Simulation summary

- Al replacing Ni at a (111) twin boundary in NiSi (MnP-type), boundary loaded with 2.63 solute atoms per nm²: DFT (r2SCAN) (remark: the solute changed the boundary's structure) min. Al-Ni interatomic distance, d$_{min}$ 2.40 Å, min. Al-Si interatomic distance, d$_{min}$ 2.50 Å, normal expansion relative to the clean grain boundary 0.16 Å